DFT results

## LiPd2H (I4/mmm)
isotropic Eliashberg theory in PBEsol results
isotropic Migdal–Eliashberg critical temperature: 0.0 K